SrMg2Cl6 (P-31m) | r²SCAN | ε_∞: 2.73
actinium oxychloride (P4/nmm, no. 129) | r²SCAN | ε_∞: 3.80
NaBePdBr5 (Pm) | r²SCAN | ε_∞: 3.93
Ti2O3(CNO)2 (C2/m) | r²SCAN | ε_∞: 4.81
Rb8Hf4AsF21 (P3m1) | r²SCAN | ε_∞: 2.58 | frequency of the lowest-lying optical mode: -48 1/cm | highest Γ-point phonon frequency including LO–TO splitting: 586 1/cm | refractive index for light polarised along the slowest principal axis: 1.77 | largest principal Born effective charge of Hf: 9.63 e
OsSbAs (Pmn21, no. 31) | r²SCAN | ε_∞: 18.58 | min. optical phonon freq. (Γ point): 105 1/cm | highest Γ-point phonon frequency including LO–TO splitting: 293 1/cm | inverse effective dielectric constant (1/ε_∞ − 1/ε_0): 0.0208
molybdic oxide-II | r²SCAN | ε_∞: 5.07; vs experiment: MoO3 (Pnma): electronic permittivity 5 (300 K, average over directions)
alpha-strontium metatantalate | r²SCAN | ε_∞: 4.47 | min. optical phonon freq. (Γ point): 44 1/cm | highest Γ-point phonon frequency including LO–TO splitting: 911 1/cm | mean polar phonon frequency: 135 1/cm
Li2PbSiO4 (Pmn21) | r²SCAN | ε_∞: 3.82 | min. optical phonon freq. (Γ point): 58 1/cm | highest Γ-point phonon frequency including LO–TO splitting: 987 1/cm | mean polar phonon frequency: 149 1/cm
LiNaO2 (P63/mmc, no. 194) | r²SCAN | ε_∞: 2.53 | min. optical phonon freq. (Γ point): 102 1/cm | highest Γ-point phonon frequency including LO–TO splitting: 874 1/cm
CdHgPCl (C2/m, no. 12) | r²SCAN | ε_∞: 7.58
PdRbPS4 (I4/mcm, no. 140) | r²SCAN | ε_∞: 4.20
RuSi4P4 (P1, no. 1) | r²SCAN | ε_∞: 13.48
PbTiO3 (Cmcm) | r²SCAN | ε_∞: 7.13; vs experiment: PbTiO3 (P4mm): electronic permittivity 6.25
elpasolite BiNaRb2F6 | HSE | ε_∞: 2.15 | min. optical phonon freq. (Γ point): -67 1/cm | highest Γ-point phonon frequency including LO–TO splitting: 474 1/cm
BeCdSiO4 (I-4, no. 82) | r²SCAN | ε_∞: 3.08 | min. optical phonon freq. (Γ point): 115 1/cm | highest Γ-point phonon frequency including LO–TO splitting: 1055 1/cm
KBiSe2 (R-3m) | r²SCAN | ε_∞: 8.15 | min. optical phonon freq. (Γ point): 58 1/cm | highest Γ-point phonon frequency including LO–TO splitting: 188 1/cm
CaNaAs (P4/nmm, no. 129) | r²SCAN | ε_∞: 7.53 | min. optical phonon freq. (Γ point): 94 1/cm | highest Γ-point phonon frequency including LO–TO splitting: 242 1/cm | mean polar phonon frequency: 141 1/cm
LuGeF7 (P63/m, no. 176) | r²SCAN | ε_∞: 2.19 | min. optical phonon freq. (Γ point): 55 1/cm | highest Γ-point phonon frequency including LO–TO splitting: 706 1/cm
cerium(IV) germanate (I41/amd, no. 141) | r²SCAN | ε_∞: 5.35 | min. optical phonon freq. (Γ point): 95 1/cm | highest Γ-point phonon frequency including LO–TO splitting: 827 1/cm | mean polar phonon frequency: 204 1/cm
LaCuTeSe (P21/m) | r²SCAN | ε_∞: 10.07 | min. optical phonon freq. (Γ point): 47 1/cm | maximum phonon frequency ω_max: 200 1/cm
Ce3GeO8 (I-42m, no. 121) | r²SCAN | ε_∞: 6.42 | min. optical phonon freq. (Γ point): 96 1/cm | highest Γ-point phonon frequency including LO–TO splitting: 697 1/cm | mean polar phonon frequency: 191 1/cm
Tl2CaO4 (Cmcm) | r²SCAN | ε_∞: 6.02 | min. optical phonon freq. (Γ point): -47 1/cm | highest Γ-point phonon frequency including LO–TO splitting: 570 1/cm
bismuth trisulfide (R-3m, no. 166) | r²SCAN | ε_∞: 11.49; vs experiment: Bi2S3 (orthorhombic, Pnma): electronic permittivity 10.9
gallium(III) nitride | r²SCAN | ε_∞: 5.42 | min. optical phonon freq. (Γ point): 143 1/cm | highest Γ-point phonon frequency including LO–TO splitting: 739 1/cm | mean polar phonon frequency: 545 1/cm; vs experiment: electronic permittivity 5.35 (wurtzite, high-frequency)
Bi3TlO4Br2 (Amm2, no. 38) | r²SCAN | ε_∞: 5.55 | min. optical phonon freq. (Γ point): 55 1/cm | highest Γ-point phonon frequency including LO–TO splitting: 564 1/cm | mean polar phonon frequency: 74 1/cm
KBi(IO3)4 (Cc) | r²SCAN | ε_∞: 4.20
V2BiSmO8 (I-4, no. 82) | r²SCAN | ε_∞: 5.49 | frequency of the lowest-lying optical mode: 65 1/cm | highest Γ-point phonon frequency including LO–TO splitting: 904 1/cm | negative-permittivity bandwidth in the 770–1250 cm⁻¹ range: 94 1/cm
PaSnN3 (R3c) | r²SCAN | ε_∞: 9.01 | min. optical phonon freq. (Γ point): 104 1/cm | highest Γ-point phonon frequency including LO–TO splitting: 699 1/cm
RbBF4 (R3m) | r²SCAN | ε_∞: 1.80 | min. optical phonon freq. (Γ point): 65 1/cm | highest Γ-point phonon frequency including LO–TO splitting: 1142 1/cm
Cd(SCN)2 (P21/c) | r²SCAN | ε_∞: 3.45 | min. optical phonon freq. (Γ point): 42 1/cm | highest Γ-point phonon frequency including LO–TO splitting: 2210 1/cm
lead metastannate (R3c, no. 161) | GGA-PBEsol | ε_∞: 6.17 | min. optical phonon freq. (Γ point): 63 1/cm | highest Γ-point phonon frequency including LO–TO splitting: 708 1/cm | negative-permittivity bandwidth in the 30–330 cm⁻¹ range: 123 1/cm